When trigonal CrMnSbO6 in P312, #149 is calculated with PBE, the largest atomic moment is 2.31 μB, the magnetisation is 0.00 T and the lead of parallel spins over the best other order is -68 meV per magnetic atom.

When PbFeF6 in R-3 is calculated with r2SCAN+U, the volume is 15 Å³/atom.

We ran r²SCAN on tetragonal PdK2Br4 in P4/mmm, #123 and found that its formation energy is -1.3 eV/atom. Experimentally, it has a formation enthalpy of -1.346 eV/atom.

When cubic ZnLiP in F-43m, #216 is calculated with r2SCAN+rVV10, the net magnetic moment is 0.0 μB/atom.

When orthorhombic HfLi2Se2S in Immm, #71 is calculated with HSE06, the formation energy is -1.5 eV/atom.

When triclinic Sn2InCsSe6 in P1, #1 is calculated with r²SCAN, the formation energy is -0.7 eV/atom.

When tetragonal AlGaNa2Te4 in I-42m, #121 is calculated with HSEsol, the net magnetic moment is 0.0 μB/atom.

When Tl4HgTe3 in Ibam is calculated with r2SCAN+rVV10, the bulk modulus is 26 GPa.

We ran r²SCAN on rhombohedral ZrZnF6 in R-3, #148 and found that its calculated least direct gap is 6.77 eV.

When orthorhombic FeBa2O4 in Cmce, #64 is calculated with r2SCAN+U, the density is 6.18 g/cm³.

We ran HSE06 on trigonal He2MoS2 in P3m1, #156 and found that its calculated band gap is 2.2 eV.

We ran PBE on orthorhombic Be2NiB2 in Pnnm, #58 and found that its formation energy is 0.1 eV/atom.